Computed values

Crystal, Symmetry, Functional, Remark, Heat of formation [eV atom⁻¹]
monoclinic Ba2In3Sn, Cm, HSE06, -, -0.6
trigonal CCl2La2, P-3m1, rVV10, -, -1.5
monoclinic Hf2PtSe8Sn, P2/m, r²SCAN+D3(BJ), -, -0.9
triclinic CdMg2PbSSe2Te, P1, r²SCAN, -, -1.0
cubic MnSTe, F-43m, vdW-DF-C09, doubtful: it includes the strain energy of another functional's geometry, -0.7
BaCdCu2P2, P-3m1, AM05, doubtful: it includes the strain energy of another functional's geometry, -0.4
orthorhombic Al9NbTaTi, Fmm2, r²SCAN+SOC, -, -0.4
monoclinic Pt3SSe4Te, Cm, rVV10, -, -0.4